Calculated properties

cubic Y2O3, vacancy–Si complex (Va_O–Si_Y), charge +3, on the Y site with 6 O at 2.25 to 2.33 Å, atom: Y with 5 O at 2.13 to 2.49 Å, 2.4 Å from the defect / r2SCAN / ground-state q_Bader(Y) 2.17 e / shift in the QTAIM atomic charge of Y from its value in the defect-free crystal -0.04 e
one Y atom on free-standing monolayer 1H-MoTe2 with O in place of one Te of the upper face, where it lands from below / r2SCAN+rVV10 / Bader charge on the Y atom 1.18 e / Hirshfeld atomic spin moment, Y 1.05 Bohr magnetons / M_tot 3 Bohr magnetons / d_min(Y–Te) 2.90 angstrom